First-principles data

According to r2SCAN molecular dynamics, the recoil ejection of HCl from the surface of amorphous SiO2 with free surface OH in reconstructed form, with HCl added at 2.8 per nm² (E_recoil = 0.7143 eV applied to HCl as a whole along the outward surface normal, no covalent bond to the surface, Cl 1.35 Å below the topmost atom, 1.45 nm² surface cell, 0 K, one trajectory) (remark: a learned potential made the glass) has a change in HCl height from 0 to 26.8 fs of 0.51 Å, a change in HCl height from 0 to 53.8 fs of 1.01 Å, a change in HCl height from 0 to 83.8 fs of 1.52 Å, a change in HCl height from 0 to 115.3 fs of 2.02 Å, a change in HCl height from 0 to 149.8 fs of 2.51 Å and a change in HCl height from 0 to 187.3 fs of 3 Å.
According to harmonic transition-state theory on optB88-vdW//rev-vdW-DF2, the reaction Rh(EtCp)(cod)* + O* → Rh(EtCp)* + cyclo[CH(O)CH2CH2CHCHCH2CH2CH]* on Rh(100) (cod: 1,5-cyclooctadiene) (remark: the same calculation in rev-vdW-DF2 missed its lab check on barriers; only an estimate, as no saddle converged) has a 300 °C reverse rate constant per site at unit coverages, log10(k/s⁻¹) of -28.0.